[rev-vdW-DF2] surface reaction Ta(CH3)3Cl2(ads) + Al(CH3)2(ads) → Ta(CH3)3Cl(ads) + Al(CH3)2Cl(ads) on Al-terminated Al3Ta(110) (remark: this method puts whole depositions too far uphill; an adsorbed state has a lower form, perhaps behind a barrier): reaction energy (each species adsorbed separately) = -2.24 eV
[HSE] 4H-SiC [P63mc], interstitial N next to interstitial N, 4H polytype, charge +1, spin 1/2, about C1 symmetry, nucleus: N with 1 C at 1.39 Å and 2 Si at 1.67 to 1.73 Å, part of the defect, 2.14 Å from the atom with the most spin (remark: this charge is never the stable one): principal ¹⁴N hyperfine value (smallest in size) = -2.44 MHz, principal ¹⁴N hyperfine value (middle in size) = -2.68 MHz, principal ¹⁴N hyperfine value (largest in size) = 24.7 MHz, core-polarization part of the isotropic ¹⁴N hyperfine coupling = -9.10 MHz
[GGA-PBEsol] anatase TiO2:Er (2 Er replacing Ti, 1 O vacancy, 8-formula-unit cell), most stable of the configurations tested, unstressed, P1 space group, axes in the ideal anatase setting with a ≤ b (remark: the same calculation in PBEsol on the r2SCAN+rVV10 structure missed its lab check; the anatase cell is probably only metastable; the anatase cell is partly reconstructed): optical permittivity along a = 5.21, optical permittivity along b = 5.06, optical permittivity along c = 5.24
[r2SCAN+rVV10] short-circuited Rh(111)/ZrO2(111)/Rh(111) capacitor with the film in the ferroelectric Pca2_1 phase, monodomain ferroelectric 6 cation layers thick, fcc Rh strained to be commensurate with it, sharp interfaces, zero of polarization at cubic fluorite (remark: this method missed its lab check; includes any change in the interface's bonding): change in the electron barrier on polarization switching (pointing away from the electrode minus toward it) = -0.12 eV, change in the electron barrier on polarization switching (pointing away from the electrode minus toward it, scaled to a thick film) = -0.11 eV, effective screening length = -0.016 Å
[LAK on r2SCAN geometries] amorphous In-Ga-Zn oxide (In:Ga:Zn = 2:1:1), O atom (bonded to 3 In; 3.65 Å from the defect) at interstitial H (charge -1; as a hydroxyl; nearest metals Ga at 2.4 Å, Zn at 2.6 Å, Ga at 2.6 Å, Ga at 2.6 Å and In at 2.9 Å) (remark: such values missed their lab check; a learned potential made the glass; the structure isn't a minimum in HSE06; metals trap two of the electrons, and in HSE06 such forms are almost never as stable as charge +1; includes a lasting rearrangement of the glass): quadrupole coupling C_Q of ¹⁷O = 4.41 MHz
[PBEsol on HSE06 geometries] α-Al2O3, point defect C_O, spin-1 center in the 0 charge state, symmetry close to C2: net spin on all the Al atoms = 0.21 electrons, net spin on all the C atoms = 1.35 electrons, net spin on all the O atoms = 0.44 electrons
[r2SCAN+rVV10] amorphous MoO3 with 4.1 OH per nm² (a model of molybdenum's native oxide), reaction [C6H6N]* + HfCl4 → Cl* + [C6H6N]HfCl3 at a full inhibitor layer of aniline (bound by aniline + OH* → C6H6N* + H2O; 2.7 per nm²), 1.46 nm² cell (remark: not checked against measurements; from a constrained structure, not a true saddle; one patch of a glass that a learned potential made; the products lie above the transition state): transition-state energy (relative to the separated reactants) = 0.35 eV
[r2SCAN+rVV10] clean amorphous InGaZnO4 surface, etch step CH3Cl(g) → CH3 (on 1 O) + Cl (on 2 Zn) (CH3Cl breaking its C-Cl bond), 1.16 nm^2 surface supercell (remark: one patch of a glass that a learned potential made): Cl-C distance at the transition state (a bond that the reaction breaks) = 2.26 Å, lower bound on the transition state's imaginary frequency = 417 cm-1
[DD-PBE0 on HSE06 geometries] β-Ga2O3 [C2/m], Mn on Ga's site, charge +1, spin 3/2, on the Ga site with 6 O at a mean 2.00 Å, about Cs symmetry, nucleus: O with 2 Ga at 1.87 Å and 1 Mn at 1.89 Å, 1.89 Å from the atom with the most spin: isotropic ¹⁷O hyperfine coupling a = 1.37 MHz, axial ¹⁷O hyperfine coupling b (A∥ = a + 2b) = 2.76 MHz, quadrupole coupling eQVzz/h of ¹⁷O = 7.00 MHz, net spin on the atom (in its Voronoi cell) = 0.020 electrons
[rev-vdW-DF2//r2SCAN+rVV10] AlN(0001) with 0.75 ML NH2 + 0.25 ML NH3 on the surface Al atoms, reaction N-H* + Hf(NEtMe)4 → N-Hf(NEtMe)3* + HNEtMe (Hf(NEtMe)4 = tetrakis(ethylmethylamido)hafnium), simulation cell cross-section 1.00 nm² (remark: r2SCAN+rVV10 missed its lab check on barriers; crowded by its periodic images; the polar slab has an unscreened field): activation barrier (from the adsorbed state) = 1.07 eV, transition-state energy (relative to the separated reactants) = 0.18 eV
[r2SCAN with semicore states] amorphous oxide of In and Ga in the atomic ratio 3:1, Ga atom (bonded to 5 O at 1.85 to 2.07 Å), quenched, defect-free, sample ID 1 (remark: such values missed their lab check; a learned potential made the glass): quadrupole coupling C_Q of ⁷¹Ga = -17.9 MHz
[transition-state theory on r2SCAN+rVV10] H/Si(001)-(2×1) surface, reaction SiH3CH3(g) + H* → SiH2CH3* + H2(g) (exchange with a surface group; the two bonds swap partners) at a surface Ge atom next to Ge, slab area 2.36 nm² per cell (remark: not checked against measurements): log10 of the rate of crossing the barrier in s⁻¹ (from the gas at 1 Torr, per free site, 400 °C) = -10.8, log10 of the rate of crossing the barrier in s⁻¹ (from the gas at 1 Torr, per free site, 600 °C) = -7.5, log10 of the rate of crossing the barrier in s⁻¹ (from the gas at 1 Torr, per free site, 800 °C) = -5.4, log10 of the rate of crossing the barrier in s⁻¹ (from the gas at 1 Torr, per free site, 1000 °C) = -3.9, log10 of the rate constant of crossing the barrier in s⁻¹ (from the adsorbed state, 400 °C) = -2.3
[optB88-vdW//rev-vdW-DF2] Al(CH3)3 adsorbed on CH3-precovered Mo(110) with 7.1 CH3 per nm², cell cross-section 1.12 nm^2 (remark: the same calculation in rev-vdW-DF2 missed its lab check on clean surfaces): adsorption energy (negative if bound) = -0.67 eV
[transition-state theory on rev-vdW-DF2//r2SCAN+rVV10] clean TiN(100) surface, reaction Hthd → thd* + H* (by O-H scission, with the H going to the surface's N; Hthd = 2,2,6,6-tetramethyl-3,5-heptanedione (enol)), 10 Pa gas pressure, 1.78 nm² cell (remark: this method missed its lab check on sticking probabilities; a structure isn't fully relaxed; the path was followed in a higher electronic state; the product can fall back, so it assumes a further step that takes 1 s): log10 of the net rate per site in s⁻¹, ignoring competing reactions (150 °C) = -0.9, log10 of the net rate per site in s⁻¹, ignoring competing reactions (250 °C) = -0.4, log10 of the net rate per site in s⁻¹, ignoring competing reactions (350 °C) = -1.3, log10 of the net rate per site in s⁻¹, ignoring competing reactions (450 °C) = -3.0
[r²SCAN] interstitial oxygen in amorphous indium gallium zinc oxide (In:Ga:Zn = 5:1:6), at a site where it rests at charge 0 as a peroxide ion, with O bonded to Ga at 1.88 Å, In at 2.37 Å, and O bonded to Zn at 2.01 Å, Zn at 2.12 Å, In at 2.36 Å, Fermi level at the conduction band minimum, against ½O2 (remark: a learned potential made the glass; not checked against measurements, and a related check on crystals missed; one site in one model; includes a lasting rearrangement of the glass): formation energy (charge -2) = -0.40 eV
[GGA-PBEsol] rutile TiO2 with 2 Ti replaced by Al and 1 oxygen vacancy in a supercell of 8 formula units, (110) film, biaxial strain η = +2%, minimum-energy configuration among those sampled, Cm space group, ideal rutile coordinates with a ≤ b, single domain, strain-clamped, at 0 K (remark: the same calculation in r2SCAN+rVV10 missed its lab check; the cell is polar, so this may be a frozen ferroelectric's response; undoped rutile TiO2 comes out much too soft): permittivity between fields of ±1 MV/cm (normal to the film) = 41.1, polarization induced by 1 MV/cm (normal to the film, in the stiffer sense) = 3.04 μC/cm², energy density stored at 1 MV/cm (normal to the film, in the stiffer sense) = 1.47 J/cm³
[r2SCAN+rVV10//rev-vdW-DF2] CH3CH2CH3 adsorbate on the silicon-terminated (112) face of tetragonal-phase WSi2 (remark: the same calculation in rev-vdW-DF2 missed its lab check on binding energies): harmonic free energy of adsorption at 10 Pa (200 °C) = 0.74 eV, harmonic free energy of adsorption at 10 Pa (300 °C) = 0.95 eV, harmonic free energy of adsorption at 10 Pa (400 °C) = 1.15 eV
[HSE] diamond cubic Si [Fd-3m], (V_Si–V_Si) defect complex, M_tot = 0 μ_B at q = 0, M_tot = 1 μ_B at q = -1 (remark: may be a broken-symmetry spin state; the spin is unsure; such barriers missed their lab check, and real ones can be far lower): Marcus capture barrier (electron capture at charge 0) = 0.02 eV, Marcus capture barrier (hole capture at charge -1) = 0.42 eV
[LDA] Er-doped m-ZrO2 (P21/c), 12.5 cat% Er, with 3.12% compensating O vacancies, σ = 0, single SQS configuration, Zr28Er4O62 (remark: not checked against measurements; a more distorted form of the stress-free polar phase is lower): energy relative to the polar Pca21 phase = -32.7 meV per formula unit
[r2SCAN+rVV10] amorphous SiO2 with a surface OH density of 4.1 nm⁻², etch step (*O)2SiF2 + HBr(g) → (*O)SiBrF2 + *OH (HBr breaking the Si-O back bond; once the site has reacted with 1 HF), at the Si atom initially bonded to two F (1.57, 1.58 Å) and two O (1.60, 1.61 Å), 1.61 Å bond cleaved, 1.45 nm² surface cell (remark: one patch of a glass that a learned potential made; one site of one small amorphous model; the surface is metastable, as it has a lower form; charges from the smooth valence density): total Bader charge of the atoms that came from the gas (at the transition state) = -0.01 e, total Bader charge of the atoms that came from the gas (with the products adsorbed) = 0.01 e
[LAK on r2SCAN geometries] amorphous In-Ga-Zn oxide (In:Ga:Zn = 2:1:3), O atom (bonded to 1 In, 1 Ga and 2 Zn at 1.85 to 2.38 Å), defect-free, quenched sample 2 (remark: such values missed their lab check; a learned potential made the glass; the sign means little, as η is near 1): quadrupole coupling C_Q of ¹⁷O = -3.27 MHz
[r2SCAN+rVV10] free-standing (111) slab of polar orthorhombic (Pca21) HfO2 with 5 cation layers, polar along c, each face carrying 2 × 2 F in place of 2 O per 45 Å² (remark: not checked against measurements; it may have no barrier to the lower form; only metastable): mean bond length of O bound to 4 cations (at the polarization's negative face) = 2.18 Å, mean Bader charge of O bound to 4 cations (at the polarization's negative face) = -1.34 e
[transition-state theory on HSE06-D3(BJ)//r2SCAN+rVV10] NH2/OH/NH-terminated amorphous Si2N2O (1.7, 3.4 and 3.4 groups/nm², respectively), reaction N-H* + HfCl4 → N-HfCl3* + HCl, 10 Pa gas pressure, 1.18 nm² cell (remark: r2SCAN+rVV10 missed its lab check on sticking probabilities; a lower path may exist; includes a surface proton's move; its edge-sharing tetrahedra may be unusually reactive; one patch of a glass that a learned potential made; the slab has a lower form; with estimated vibrations): log10 of the rate constant of the reaction from the adsorbed state in s⁻¹ (250 °C) = -3.3
[HSE] one H atom captured in an O vacancy in a-InGaZnO_x (In:Ga:Zn = 1:4:1), mean over 6 sites with 3 Ga around the site, Fermi level at the conduction band minimum, against ½O2 and ½H2 (remark: a learned potential made the glass; not checked against measurements; some of its traps are shallow in r2SCAN, and may ionise in a larger cell): formation energy (charge -1) = 4.55 eV